a-SnO2:H_i, simulation cell of 156 atoms, sample ID 5; r2SCAN (remark: a learned potential made the glass; not checked against measurements); arithmetic mean of the energies at all O sites, relative to the lowest-energy form found, at charge +1 0.85 eV; standard deviation of the energy over all O sites, charge +1 0.43 eV
interstitial H in non-crystalline In-Si oxide of metal ratio In:Si = 14:1, simulation cell of 152 atoms, sample ID 5; r2SCAN (remark: a learned potential made the glass; not checked against measurements); arithmetic mean of the energies at all O sites, relative to the lowest-energy form found, at charge +1 0.98 eV; standard deviation of the energy over all O sites, charge +1 0.43 eV